RPBE//rev-vdW-DF2 predicts that the reaction cyclo[C(C)CHCHCHCH]* → cyclo[C(C)CCHCHCH]* + H* on Ru(0001) has an activation barrier relative to the adsorbed reactant of 0.91 eV.
rev-vdW-DF2 gives the bond-breaking step MoF6* → MoF5* + F* on hydrogen-precovered molybdenum (321), 10.8 H nm⁻² (1.11 nm² of surface per periodic cell) (remark: this method missed its lab check on clean surfaces' barriers; an adsorbed state may be short-lived; a ligand has nearly left the adsorbed molecule; further bonds break past the saddle) an activation barrier relative to the adsorbed reactant of 0.01 eV.